DFT results

PBE predicts that TiVSn [P-3m1] has a crystallographic density D_x of 6.87 g/cc, a ΔE vs. competing phases of 97 meV atom⁻¹, an atomisation energy per atom of 4.76 eV/atom and a DOS at the Fermi level of 0.87 per eV per atom. PBE predicts that A15 V3Al has a crystallographic density D_x of 5.38 g/cc, a ΔE vs. competing phases of 6 meV atom⁻¹, an atomisation energy per atom of 5.03 eV/atom and a DOS at the Fermi level of 1.96 per eV per atom. r²SCAN predicts that V4C2N [P2/c] has a crystallographic density D_x of 5.82 g/cc, a ΔE vs. competing phases of 40 meV atom⁻¹, an atomisation energy per atom of 6.34 eV/atom and a DOS at the Fermi level of 0.62 per eV per atom. r²SCAN predicts that CuCr2Se4 [Fd-3m] has a crystallographic density D_x of 5.75 g/cc, a ΔE vs. competing phases of -51 meV atom⁻¹, an atomisation energy per atom of 3.71 eV/atom and a DOS at the Fermi level of 0.34 per eV per atom. As measured, CuCr2Se4 (Fd-3m) has a density of 5.818 g/cm³ (spinel, ceramic, X-ray density). r²SCAN predicts that Sc2MgCu2 [Cmmm] has a crystallographic density D_x of 4.31 g/cc, a ΔE vs. competing phases of 22 meV atom⁻¹, an atomisation energy per atom of 3.71 eV/atom and a DOS at the Fermi level of 0.68 per eV per atom. r²SCAN gives Zr3Ni2AuAl3 [P-62m] a crystallographic density D_x of 7.34 g/cc, a ΔE vs. competing phases of 41 meV atom⁻¹, an atomisation energy per atom of 5.15 eV/atom and a DOS at the Fermi level of 0.48 per eV per atom. r²SCAN predicts that CsVTeO6 [Imma] has a crystallographic density D_x of 5.36 g/cc and an atomisation energy per atom of 4.60 eV/atom. r2SCAN+rVV10 gives Cs4Sn3I2Br10 [Cm] (NM calculation) a crystallographic density D_x of 4.46 g/cc and an atomisation energy per atom of 2.98 eV/atom. r²SCAN gives MgBe2As2 [P-3m1] a crystallographic density D_x of 4.02 g/cc and an atomisation energy per atom of 3.45 eV/atom. r2SCAN+D4 gives P3N5H4Br6 [Cm] a crystallographic density D_x of 2.92 g/cc and a ΔE vs. competing phases of 87 meV atom⁻¹. r2SCAN+rVV10 gives AlH3AsO3(OH)3 [R3] a crystallographic density D_x of 3.15 g/cc, a ΔE vs. competing phases of 137 meV atom⁻¹ and an atomisation energy per atom of 4.11 eV/atom. r²SCAN gives Sc2CuAl3 [R-3m] a crystallographic density D_x of 3.81 g/cc, a ΔE vs. competing phases of -7 meV atom⁻¹, an atomisation energy per atom of 4.31 eV/atom and a DOS at the Fermi level of 0.66 per eV per atom.